| formula | space group | system | theory | remark | result | measured |
|---|---|---|---|---|---|---|
| cubic antiperovskite Ca3GeO | Pm-3m | at 3 GPa | r2SCAN meta-GGA | - | onset of strong absorption (10 per μm) 1.097 eV; reflectance at 589 nm 33.81 %; refractive index at 589 nm 3.257; extinction coefficient at 589 nm 1.249; refractive index at 193 nm 1.109; extinction coefficient at 193 nm 1.556 | - |
| CH₆N₃O₄Re | P1̄, triclinic | at 4 GPa | HSE06+D3(BJ) | - | onset of strong absorption (10 per μm) 5.489 eV; reflectance at 589 nm 10.03 %; refractive index at 589 nm 1.927; extinction coefficient at 589 nm 0.000; refractive index at 193 nm 1.810; extinction coefficient at 193 nm 1.045 | - |
| nickel orthogermanate | Fd3̄m, cubic | at 7.5 GPa | r2SCAN meta-GGA | - | onset of strong absorption (10 per μm) 2.846 eV; reflectance at 589 nm 15.38 %; refractive index at 589 nm 2.290; extinction coefficient at 589 nm 0.000; extinction coefficient at 193 nm 0.738 | - |
| Ba₄O₂TeSe | Amm2, orthorhombic | in the Sr₄O₂TeSe lattice | GGA-PBEsol | - | onset of strong absorption (10 per μm) 3.026 eV; reflectance at 589 nm 21.05 %; refractive index at 589 nm 2.693; extinction coefficient at 589 nm 0.087; refractive index at 193 nm 1.931; extinction coefficient at 193 nm 1.485 | - |
| As2S3 | P21/m | - | r2SCAN+D3(BJ) | doubtful | onset of strong absorption (10 per μm) 1.309 eV; refractive index at 589 nm 4.115; extinction coefficient at 589 nm 2.489 | As2S3 (amorphous): refractive index = 2.4 (at 2000 nm) |
| FrKScAgCl₆ | F4̄3m, cubic | - | RS-DDH | - | onset of strong absorption (10 per μm) 6.761 eV; reflectance at 589 nm 6.851 %; refractive index at 589 nm 1.709; extinction coefficient at 589 nm 0.000; refractive index at 193 nm 2.055; extinction coefficient at 193 nm 0.111 | - |
| Pb₅S₂SeTe₂ | I4mm, tetragonal | - | mTASK | doubtful | onset of strong absorption (10 per μm) 2.076 eV | - |
| MgZnGeO4 | Cm | on the lattice of MgZnHfO4 | HSE06 hybrid DFT | doubtful: a control may not isolate what it is meant to, or may not be quite as described | onset of strong absorption (10 per μm) 4.198 eV; reflectance at 589 nm 9.180 %; refractive index at 589 nm 1.869; extinction coefficient at 589 nm 0.000; refractive index at 193 nm 2.035; extinction coefficient at 193 nm 0.314 | - |
| Rb₂AgLuF₆ | Fm3̄m, cubic | - | r2SCAN meta-GGA | doubtful: two programs disagree under PBEsol | onset of strong absorption (10 per μm) 6.795 eV | - |
| chalcopyrite cadmium germanium diphosphide | I4̄2d, tetragonal | ε_biax = +0.8% in the (110) plane | DD-r2SCANH | - | onset of strong absorption (10 per μm) 2.417 eV; reflectance at 589 nm 34.38 %; refractive index at 589 nm 3.824; extinction coefficient at 589 nm 0.192; refractive index at 193 nm 1.839; extinction coefficient at 193 nm 2.580 | unstrained CdGeP2 (chalcopyrite, I-42d): refractive index = 3.15 (at 10600 nm) |
| In3Al3P2As4 | P3m1 | - | GGA-PBEsol | - | onset of strong absorption (10 per μm) 2.009 eV; reflectance at 589 nm 38.68 %; refractive index at 589 nm 4.188; extinction coefficient at 589 nm 0.634; refractive index at 193 nm 1.093; extinction coefficient at 193 nm 2.500 | - |
| CsAgC₂ | P4₂/mmc, tetragonal | - | r2SCAN meta-GGA | - | onset of strong absorption (10 per μm) 3.169 eV; reflectance at 589 nm 10.87 %; refractive index at 589 nm 1.984; extinction coefficient at 589 nm 0.000; refractive index at 193 nm 1.705; extinction coefficient at 193 nm 0.500 | - |